1. gaseous PI3, name: phosphorus triiodide: binary-encounter-Bethe (BEB) theory on Hartree-Fock orbitals with an ωB97M-V threshold (remark: this method missed its lab check) maximum total electron-impact ionization cross section 18.8 Å²
2. gaseous CuS, name: copper monosulfide: binary-encounter-Bethe (BEB) theory on G0W0 levels//ωB97X-D3(BJ) (remark: not checked against measurements) maximum total electron-impact ionization cross section 7.54 Å², incident electron energy at maximum ionization cross section 88 eV